Computed values

tetragonal InIr$_2$Hf(100) surface (I4/mmm, tetragonal), 6.4 Å thick layer by optB88-vdW -> vacuum work function 4.50 eV
Ge3Te4, (001) film, about 12 Å thick by DFT-PBEsol -> vacuum work function 4.79 eV
Ni3Si (I4/mmm), (100) surface, 7.0 Å film by r2SCAN+rVV10 -> vacuum work function 4.84 eV
orthorhombic AlIr$_2$Mg$_2$(010) surface (Immm, orthorhombic), 5.6 Å thick layer by hybrid DFT (HSE06) -> vacuum work function 3.85 eV
CaPd4Ga2Al (R-3m), (10-10) surface, 6.2 Å film by hybrid DFT (HSE06) -> vacuum work function 3.84 eV
Ag2In3Sn2 (C2/m), (100) surface, 8.3 Å film by DFT-PBEsol -> vacuum work function 4.05 eV
tetragonal In$_5$TiSc$_4$(110) surface (P4/mmm, tetragonal), 4.4 Å thick layer by HISS -> vacuum work function 3.72 eV
tetragonal Co$_5$GeSi$_4$(101) surface (P4/m, tetragonal), 9.7 Å thick layer by BEEF-vdW -> vacuum work function 4.91 eV
rhombohedral Mo$_2$VTi$_2$(0001) surface (R$\bar{3}$m, rhombohedral), 13.5 Å thick layer by DFT-PBEsol -> vacuum work function 3.60 eV
Ni$_3$La$_2$Si$_2$, (001) thin film, thickness ≈ 12 Å, indices referred to the ordered cell, Pd substituted for the outermost Ni by hybrid DFT (HSE06) -> vacuum work function 3.75 eV
LaGa2Al4 (Cmmm), (100) surface, 6.3 Å film by hybrid DFT (HSE06) -> vacuum work function 3.99 eV
tetragonal Al$_4$PdSi(110) surface (I4$_1$/amd, tetragonal), 8.4 Å thick layer by TM -> vacuum work function 4.44 eV
cubic RuTa$_3$(110) surface (Fm$\bar{3}$m, cubic), 9.0 Å thick layer by TASK -> vacuum work function 4.26 eV
GeSSe, arsenic replacing selenium in a sheet, doped with 12.5% arsenic by optB88-vdW (remark: doubtful) -> vacuum work function 4.22 eV
rhombohedral TiSe$_2$ (titanium diselenide) (R$\bar{3}$m, rhombohedral), 2D sheet, number of layers: 2 by HSE06+D3(BJ) -> vacuum work function 5.29 eV
Ti2Co7, (001) film, about 12 Å thick, with Ir for the outermost Co by DFT (r2SCAN) (remark: doubtful) -> vacuum work function 5.25 eV
tetragonal Ga$_3$CuLa(100) surface (I4mm, tetragonal), 6.4 Å thick layer by DFT (r2SCAN) -> vacuum work function 3.85 eV
hexagonal Cd$_3$Gd(0001) surface (P6$_3$/mmc, hexagonal), 7.4 Å thick layer by hybrid DFT (HSE06) -> vacuum work function 3.71 eV
rhombohedral Ni$_7$Mo$_6$(10$\bar{1}$1) surface (R$\bar{3}$m, rhombohedral), 4.0 Å thick layer by DFT-PBEsol -> vacuum work function 4.48 eV
tetragonal ZnCaBa(110) surface (P4/mmm, tetragonal), 8.2 Å thick layer by hybrid DFT (HSE06) -> vacuum work function 2.65 eV
monoclinic IrTi$_4$Zr(100) surface (C2/m, monoclinic), 12.1 Å thick layer by BEEF-vdW -> vacuum work function 3.64 eV
Cu2GdGe2(100) surface (I4/mmm, No. 139), 8.1 Å thin film by DFT (r2SCAN) -> vacuum work function 4.38 eV
cubic OsRb$_2$F$_6$(111) surface (Fm$\bar{3}$m, cubic), 14.9 Å thick layer by DFT-PBEsol -> vacuum work function 3.83 eV
BaCoSi (P4/nmm), (100) surface, 3.9 Å film by DFT-PBEsol -> vacuum work function 3.29 eV